Calculated properties

Within PBEsol ΔSCF on r²SCAN+rVV10 geometries, a Cl atom (bonded to Hf of the surface) of reacted SiH3Cl (split into SiH3 (on O) and Cl (on Hf)) on am-HfO2 with a surface OH concentration of 6.7 per nm² (coverage 0.84 per nm²) (remark: its lab check passed, but had no case like this; one small patch, and a learned potential made the glass; other products may be lower) is found to have a BE(Cl 2p3/2) relative to E_vac of the surface prior to adsorption (single-line experimental calibration) of 202.83 eV.